DFT results

## cubic GaAs (gallium arsenide) in No. 216, Ge_Ga substitutional defect at a 90° Shockley partial with As core, Burgers vector 1/6⟨112⟩, line along ⟨110⟩, glide plane (111), core structure: glide set, with the double-period reconstruction, one defect per 16.0 Å of line
r2SCAN results
distance from Ge to its nearest atom (in the bulk, charge +1): 2.46 Å
Löwdin charge of Ge (in the bulk, charge +1): 0.25 e

## SiC in P63mc, Ge on Si's site at the Si core of the basal 30° Shockley partial, 4H polytype, Burgers vector 1/3⟨1-100⟩, line along ⟨11-20⟩, glide plane (0001), core structure: glide set, with its core atoms paired along the line, one defect per 12.3 Å of line
r2SCAN results
distance from Ge to its nearest atom (at the core, charge 0): 1.92 Å
Löwdin charge of Ge (at the core, charge 0): 0.60 e
distance of its best site from the core's centre (charge 0): 0.4 Å
excess Voronoi volume of its best site in the clean core (charge 0): 11.1 %